First-principles data

| Formula | System | Method | Remark | Result |
|---|---|---|---|---|
| amorphous Ga2O3 | Ga atom (bonded to 4 O; 3.19 Å from the defect) at interstitial H (charge -1; as a hydroxyl; nearest metals Ga at 2.5 Å, Ga at 2.6 Å, Ga at 2.9 Å, Ga at 3.2 Å and Ga at 3.2 Å) | r²SCAN | such values missed their lab check; a learned potential made the glass; it may ionize in a larger cell; metals trap two of the electrons | ⁷¹Ga quadrupolar coupling constant C_Q -15.0 MHz; asymmetry parameter η of the electric field gradient tensor 0.81 |
| a-InGaZnO4 obtained at a quenching rate of 3 K ps⁻¹ | Ga atom (neighbours O at 1.80, 1.83 and 1.83 Å; H at 1.70 Å; nearest metal Zn at 3.16 Å; 1.7 Å from the defect) at an O vacancy holding one H (charge +1; as H on metal; the missing O was bonded to 1 In, 1 Ga and 1 Zn; nearest metals Ga at 1.9 Å, Zn at 1.9 Å, In at 2.2 Å, Ga at 3.5 Å and Ga at 3.5 Å) | r²SCAN | such values missed their lab check; a learned potential made the glass | ⁷¹Ga quadrupolar coupling constant C_Q 12.2 MHz; asymmetry parameter η of the electric field gradient tensor 0.64 |
| amorphous GaZnO_x (Ga/Zn = 2/1) | Ga atom (bonded to 4 O; 3.49 Å from the defect) at interstitial H (charge -1; as a hydroxyl; nearest metals Ga at 2.4 Å, Ga at 2.6 Å, Ga at 2.9 Å, Zn at 3.0 Å and Ga at 3.1 Å) | LAK on r²SCAN geometries | such values missed their lab check; a learned potential made the glass; metals trap two of the electrons | ⁷¹Ga quadrupolar coupling constant C_Q -17.5 MHz |
| amorphous GaZnO_x (Ga/Zn = 1/1) | Ga atom (bonded to 4 O; 2.50 Å from the defect) at an O vacancy (charge +2; the missing O was bonded to 2 Ga and 1 Zn; nearest metals Zn at 2.1 Å, Ga at 2.1 Å, Ga at 2.5 Å, Ga at 3.1 Å and Ga at 3.7 Å) | r²SCAN | such values missed their lab check; a learned potential made the glass; includes a lasting rearrangement of the glass | ⁷¹Ga quadrupolar coupling constant C_Q 49.3 MHz; asymmetry parameter η of the electric field gradient tensor 0.17 |